{"compound": "monoclinic Cu6Zn2Ga", "space_group": "C2/m, no. 12", "method": "DFT-r2SCAN", "PDOS(EF) of copper 3d orbitals per eV per atom of Cu": 0.087, "PDOS(EF) of zinc 3d orbitals per eV per atom of Zn": 0.009, "PDOS(EF) of gallium 4s orbitals per eV per atom of Ga": 0.076, "PDOS(EF) of gallium 4p orbitals per eV per atom of Ga": 0.47}
{"compound": "tetragonal TiPd5Sb", "space_group": "P4/mmm, no. 123", "method": "DFT-r2SCAN", "PDOS(EF) of titanium 3d orbitals per eV per atom of Ti": 0.72, "PDOS(EF) of palladium 4d orbitals per eV per atom of Pd": 0.19, "PDOS(EF) of antimony 5s orbitals per eV per atom of Sb": 0.11, "PDOS(EF) of antimony 5p orbitals per eV per atom of Sb": 0.36}
{"compound": "orthorhombic LaPt4In", "space_group": "Cmmm, no. 65", "method": "DFT-r2SCAN", "PDOS(EF) of lanthanum 5d orbitals per eV per atom of La": 0.32, "PDOS(EF) of lanthanum 4f orbitals per eV per atom of La": 0.037, "PDOS(EF) of platinum 5d orbitals per eV per atom of Pt": 0.23, "PDOS(EF) of indium 5s orbitals per eV per atom of In": 0.066, "PDOS(EF) of indium 5p orbitals per eV per atom of In": 0.23}
{"compound": "Sr2CaCu4O8", "space_group": "Cmmm", "method": "DFT-r2SCAN", "PDOS(EF) of strontium 4d orbitals per eV per atom of Sr": 0.013, "PDOS(EF) of calcium 3d orbitals per eV per atom of Ca": 0.006, "PDOS(EF) of copper 3d orbitals per eV per atom of Cu": 0.37, "PDOS(EF) of oxygen 2p orbitals per eV per atom of O": 0.18}
{"compound": "monoclinic La6GeS5", "space_group": "C2/m, no. 12", "method": "r2SCAN+rVV10", "PDOS(EF) of lanthanum 5d orbitals per eV per atom of La": 0.60, "PDOS(EF) of lanthanum 4f orbitals per eV per atom of La": 0.13, "PDOS(EF) of germanium 4s orbitals per eV per atom of Ge": 0.001, "PDOS(EF) of germanium 4p orbitals per eV per atom of Ge": 0.17, "PDOS(EF) of sulfur 3p orbitals per eV per atom of S": 0.052}
{"compound": "hexagonal Pd2HfSb", "space_group": "P6_3/mmc, no. 194", "method": "DFT-r2SCAN", "PDOS(EF) of palladium 4d orbitals per eV per atom of Pd": 0.30, "PDOS(EF) of hafnium 5d orbitals per eV per atom of Hf": 0.96, "PDOS(EF) of antimony 5s orbitals per eV per atom of Sb": 0.034, "PDOS(EF) of antimony 5p orbitals per eV per atom of Sb": 0.43}
{"compound": "tetragonal ZrPt5Si", "space_group": "P4/mmm, no. 123", "method": "DFT-r2SCAN", "PDOS(EF) of zirconium 4d orbitals per eV per atom of Zr": 0.11, "PDOS(EF) of platinum 5d orbitals per eV per atom of Pt": 0.11, "PDOS(EF) of silicon 3p orbitals per eV per atom of Si": 0.16}
{"compound": "hexagonal Ca6IrTe2", "space_group": "P-62m, no. 189", "method": "r2SCAN+rVV10", "PDOS(EF) of calcium 3d orbitals per eV per atom of Ca": 0.25, "PDOS(EF) of iridium 5d orbitals per eV per atom of Ir": 0.042, "PDOS(EF) of tellurium 5s orbitals per eV per atom of Te": 0.011, "PDOS(EF) of tellurium 5p orbitals per eV per atom of Te": 0.030}
{"compound": "cubic ScHfCu2", "space_group": "Fm-3m, no. 225", "method": "DFT-r2SCAN", "PDOS(EF) of scandium 3d orbitals per eV per atom of Sc": 0.82, "PDOS(EF) of hafnium 5d orbitals per eV per atom of Hf": 1.39, "PDOS(EF) of copper 3d orbitals per eV per atom of Cu": 0.14}
{"compound": "Hf3Pd", "space_group": "P4/mmm", "method": "DFT-r2SCAN", "PDOS(EF) of hafnium 5d orbitals per eV per atom of Hf": 0.88, "PDOS(EF) of palladium 4d orbitals per eV per atom of Pd": 0.28}
{"compound": "rhombohedral BaCaPtAl", "space_group": "R3m, no. 160", "method": "r2SCAN+rVV10", "PDOS(EF) of barium 5d orbitals per eV per atom of Ba": 0.91, "PDOS(EF) of calcium 3d orbitals per eV per atom of Ca": 0.40, "PDOS(EF) of platinum 5d orbitals per eV per atom of Pt": 0.23, "PDOS(EF) of aluminum 3p orbitals per eV per atom of Al": 0.90}
{"compound": "orthorhombic TlAgCd2F8", "space_group": "Pmmm, no. 47", "method": "DFT-r2SCAN", "PDOS(EF) of thallium 6s orbitals per eV per atom of Tl": 0.048, "PDOS(EF) of thallium 6p orbitals per eV per atom of Tl": 0.001, "PDOS(EF) of silver 4d orbitals per eV per atom of Ag": 0.94, "PDOS(EF) of cadmium 4d orbitals per eV per atom of Cd": 0.001, "PDOS(EF) of fluorine 2p orbitals per eV per atom of F": 0.036}
{"compound": "orthorhombic UFeSi", "space_group": "Pnma, no. 62", "method": "DFT-r2SCAN", "PDOS(EF) of uranium 6d orbitals per eV per atom of U": 0.27, "PDOS(EF) of uranium 5f orbitals per eV per atom of U": 1.07, "PDOS(EF) of iron 3d orbitals per eV per atom of Fe": 0.48, "PDOS(EF) of silicon 3p orbitals per eV per atom of Si": 0.30}
{"compound": "TaPd6Cu5", "space_group": "Cmmm", "method": "DFT-r2SCAN", "PDOS(EF) of tantalum 5d orbitals per eV per atom of Ta": 0.58, "PDOS(EF) of palladium 4d orbitals per eV per atom of Pd": 0.16, "PDOS(EF) of copper 3d orbitals per eV per atom of Cu": 0.11}
{"compound": "ScCoIrSi2", "space_group": "I-4m2", "method": "DFT-r2SCAN", "PDOS(EF) of scandium 3d orbitals per eV per atom of Sc": 0.70, "PDOS(EF) of cobalt 3d orbitals per eV per atom of Co": 0.57, "PDOS(EF) of iridium 5d orbitals per eV per atom of Ir": 0.28, "PDOS(EF) of silicon 3p orbitals per eV per atom of Si": 0.18}
{"compound": "tetragonal ZrCr2", "space_group": "I4_1/amd, no. 141", "method": "DFT-r2SCAN", "PDOS(EF) of zirconium 4d orbitals per eV per atom of Zr": 0.75, "PDOS(EF) of chromium 3d orbitals per eV per atom of Cr": 0.61}